Simulation summary

DFT (r2SCAN) predicts that the (11-20) surface plane of Sc4Pt2AuAg in #166 (9.3 Å thick layer) has a calculated electronic band gap of 0.00 eV.
HISS+SOC predicts that Pd3CuGa2 in P4/mmm has a calculated electronic band gap of 0.00 eV.
DFT (r2SCAN) predicts that LaYRu2Pb2Si2 in #2 has a calculated electronic band gap of 0.00 eV.
hybrid DFT (HSE06) gives the (100) surface plane of HfZrTi2As2 in #107 (5.6 Å thick layer) a calculated electronic band gap of 0.00 eV.
DFT (PBEsol) predicts that the (100) surface plane of TaRh2 in #65 (7.8 Å thick layer) has a calculated electronic band gap of 0.00 eV.
hybrid DFT (HSE06) predicts that the (001) surface of LaBiO4 in C2/c (10.3 Å film) has a calculated electronic band gap of 2.28 eV.
hybrid DFT (HSE06) predicts that Sr2NiRu3Ge4 in #21 has a calculated electronic band gap of 0.00 eV.
hybrid DFT (HSE06) predicts that the (100) surface plane of MgCu2SiSe4 in #121 (11.3 Å thick layer) has a calculated electronic band gap of 1.94 eV.
HSE03 predicts that Zr5NbBC4 in #12 has a calculated electronic band gap of 0.00 eV.
M08-SO predicts that ilmenite-type LiNbO3 has a calculated electronic band gap of 8.72 eV. When LiNbO3 (R3c) is measured, the optical gap is 3.79 eV.
PBEsol+DMFT gives a (001)-cut slab of Nb2Co7 (around 12 angstroms thick, outermost cobalt swapped out for ruthenium) a calculated electronic band gap of 0.00 eV.
DFT (PBEsol) gives Sr2NiPt3SiGe3 in P-4m2 a calculated electronic band gap of 0.00 eV.
HSEsol predicts that the (11-20) surface plane of FrOsF6 in #148 (12.1 Å thick layer) has a calculated electronic band gap of 3.34 eV.
hybrid DFT (HSE06) gives Ta4Al2CN in P-3m1 a calculated electronic band gap of 0.00 eV.
DFT-LDA predicts that the (11-20) surface of Ba2Zn2SiSn in P-6m2 (6.7 Å film) has a calculated electronic band gap of 0.00 eV.
DFT-LDA predicts that KAg3ZrSe2S2 in #35 has a calculated electronic band gap of 1.04 eV.
HISS+SOC gives the (11-20) surface of BaRh2Zn in R3m (8.7 Å film) a calculated electronic band gap of 0.00 eV.
DFT (r2SCAN) predicts that Mn2CuAs2O8 in #2 (remark: doubtful: the gap is so narrow that the bands may be crossed or inverted) has a calculated electronic band gap of 0.05 eV.
r²SCAN+D3(BJ)+SOC predicts that HfZrSnS6 in R3 has a calculated electronic band gap of 0.79 eV.
HSEsol gives Sn3CuAg2 in #167 a calculated electronic band gap of 0.00 eV.
hybrid DFT (HSE06) gives the (11-20) surface of MgLu2TiO6 in R-3 (8.1 Å film) a calculated electronic band gap of 4.98 eV.
HSE06+D3(BJ) predicts that HfSeTe in #10 has a calculated electronic band gap of 0.00 eV.
optB88-vdW predicts that the (11-20) surface plane of InAl3As2Sb2 in #156 (4.2 Å thick layer) has a calculated electronic band gap of 1.68 eV.
HSE03 gives Ca3Mg2Al7 in C2/m a calculated electronic band gap of 0.00 eV.
EV93 gives the (001) surface of Ir2Ni in Immm (11.7 Å film) a calculated electronic band gap of 0.00 eV.
HSE12 gives the (001) surface of BaZnCl4 in Pbcn (3.4 Å film) a calculated electronic band gap of 6.27 eV.
DFT (r2SCAN) gives a (110)-cut slab of CaYPt2 (film thickness ~10 Å, plane indexed on the ordered lattice, Ba replacing the outermost Ca atoms) a calculated electronic band gap of 0.00 eV.
hybrid DFT (HSE06) predicts that the (100) surface plane of CrB-type YGe (4.2 Å thick layer) has a calculated electronic band gap of 0.00 eV. In the lab, bulk YGe (Cmcm) shows a band gap of 0 eV (metallic, no gap).
hybrid DFT (HSE06) gives the (010) surface plane of Si in #11 (7.7 Å film with H-terminated surfaces) a calculated electronic band gap of 2.68 eV. In experiments on bulk Si (crystalline, Fd-3m), the band gap is 1.1 eV.
vdW-DF2 gives the (101) surface plane of Ag2Cu5 in #139 (8.2 Å thick layer) a calculated electronic band gap of 0.00 eV.
hybrid DFT (HSE06) predicts that the (100) surface plane of CuNiO2 in #12 (7.2 Å thick layer) (remark: doubtful) has a calculated electronic band gap of 2.75 eV. In experiments on CuNiO2 (phase not stated), the band gap is 2.4 eV (sol-gel film, grain size 115 nm).
TM gives Mg3ZrPt2 in #26 a calculated electronic band gap of 0.00 eV.